Simulation summary

Zr4V3CrGe4 (C2/m)
functional: r2SCAN meta-GGA
formation energy: -0.68 eV per atom

Y2AgSn (P4/mmm, no. 123)
functional: WC
DOS within ~0.2 eV of E_F: 0.972 states/eV per atom
⟨v_F⟩: 2.769 10⁵ m/s

Ag2HgPbSe2Te2 (Fmm2, no. 42)
functional: r2SCAN meta-GGA
DOS within ~0.2 eV of E_F: 0.263 states/eV per atom

La2PdGa (Amm2, no. 38)
functional: SevenNet-l3i5 (machine-learned potential)
remark: doubtful: it relaxed to a cell whose proportions differ from the given one's by over 8%
average volume per atom: 26.9 Å³ per atom